Calculated properties

## polar Pca2₁ phase of Hf0.5Zr0.5O2 with 6.25 cat.% Sr and compensating vacancies on 3.12% of O sites, (111) film at 0% biaxial strain, one quasi-random Hf15Zr15Sr2O62 cell, single domain, axis 1 the long one and 3 along the polarization as counted from fluorite
r2SCAN+rVV10 results
remark: not checked against measurements
e33: -1.46 C m⁻²
e31: -1.20 C m⁻²
e32: -1.84 C m⁻²
e15: -0.27 C m⁻²
e24: 0.54 C m⁻²

## bare Cu(111) vs. methylated a-SiO2 as a SiOCH model (2.8 nm⁻² Si-CH3, 1.4 nm⁻² OH), initial uptake of RuO4 after the inhibitor pivalic acid (100 Pa; a full layer wherever it stays), precursor at 10 Pa
transition-state theory on optB88-vdW//r2SCAN+rVV10 (no better than guessing on published processes) results
remark: r2SCAN+rVV10 missed its lab check on sticking probabilities; first steps on ideal surfaces, not a film's selectivity; one patch of a glass that a learned potential made; the slab may have a lower form; this approach missed its lab check on selectivity; uptake on Cu(111) is rough; uptake on SiOCH may be too low
lg of the substrate-to-substrate uptake rate ratio, Cu(111) divided by SiOCH, T = 150 °C: 10.5
lg of the substrate-to-substrate uptake rate ratio, Cu(111) divided by SiOCH, T = 250 °C: 9.3
lg of the substrate-to-substrate uptake rate ratio, Cu(111) divided by SiOCH, T = 350 °C: 8.8

## attack of aqueous HF on Si(GeH3)(SiH3)2–H (molecular model of SiGe) with Si–H bond rupture, 3 further explicit waters, etchant at 1 mol/L, associative path
ωB97M-V/C-PCM//B3LYP-D4 results
remark: this method missed its lab check; in ωB97M-V/SMD it lies below a neighboring minimum, so is no barrier from that side
Gibbs activation energy ΔG‡ of TS1 measured from the separate reactants (2 H transfers with formation of the Si-F bond, 25 °C): 89.2 kJ mol⁻¹

## aqueous-phase ligand substitution step [Ru(NH3)3(H2O)3]²⁺ + NH3 ⇄ [Ru(NH3)4(H2O)2]²⁺ + H2O
PBE0-D3(BJ)/SMD//B3LYP-D4 with no outer waters results
remark: the same calculation in ωB97M-V/SMD missed its lab check; the method's mean absolute error on like measurements is 8.8 log units
log K for binding at 25 °C: 8.4

## gas-phase oxidative addition CoCp(CO) + HCl → CoHCpCl(CO)
ωB97M-V//ωB97X-D3(BJ) results
remark: this method missed its lab check on activation energies
H(TS) − H(separated reactants) at 298 K on the triplet (S = 1) surface: 38.7 kJ mol⁻¹

## HfBr3 (space group P63/mcm, #193)
rev-vdW-DF2 results
remark: not checked against measurements; has imaginary modes; open d shells are described poorly without a U
ΔH_f(298 K) from Hf(s) and Br2(g, 1 bar), harmonic approximation: -1.533 eV per atom

## near-interface oxygen vacancy in a-SiO2/a-InGaZnO4, 3.1 Å into the amorphous InGaZnO4 from interface 2, at a site bonded to 1 Ga + 1 In + 1 Zn, Fermi level at the VBM of amorphous InGaZnO4, against O2 molecules
HISS results
remark: one site in one model; not checked against measurements
formation energy of the +1 charge state: 1.02 eV
formation energy of the 0 charge state: 3.84 eV

## O interstitial in low-density amorphous InGaZnO4 (4.75 g/cm³), at a site where it rests at charge 0 as a peroxide ion, with O bonded to Ga at 1.86 Å, and O bonded to Zn at 1.97 Å, In at 2.14 Å
HSE results
remark: a learned potential made the glass; not checked against measurements, and a related check on crystals missed; one site in one model
(0/-2) charge transition level above the VBM: 1.64 eV